Computed values

The Ta-O pair (Ta on Ru's site and interstitial O) in Ru [P63/mmc] (96-site supercell, 2.76 Å apart, sharing 3 host neighbours, O beside 4 Ru) was studied in r2SCAN meta-GGA, where its relaxation volume difference ΔΩ$_{rel}$ (pair minus sum of isolated defects) equals -0.2 Å³, its largest shift in position of any host atom equals 0.35 Å, its q$_{Bader}$(Ta) equals 1.35 e, its minimum Ta-Ru distance equals 2.66 Å, its displacement of Ta from the ideal lattice site equals 0.03 Å and its q$_{Bader}$(O) equals -0.97 e.